Calculated properties

Crystal & Symmetry & Case & Functional & Remark & γ$_{surf}$ [J m⁻²] \\
\hline
Mg2Si & Fm-3m & (110) surface, 4.5 Å film & RPBE & doubtful: it includes the strain energy of another functional's geometry & 0.67 \\
ordered Hf$_{0.5}$Zr$_{0.5}$Si & P2$_1$/c & (100) face, 12.2 Å film & revPBE & doubtful: it includes the strain energy of another functional's geometry & 1.79 \\
ordered PtGe$_{0.5}$Si$_{0.5}$ & Pmn2$_1$ & (100) face, 3.7 Å film & CHGNet 0.3.0 (machine-learned potential) & - & 0.77 \\
CoCuSi$_4$ & R$\bar{3}$m & (11$\bar{2}$0) face, 5.8 Å film & DFT-PBE & doubtful: it includes the strain energy of another functional's geometry & 1.18 \\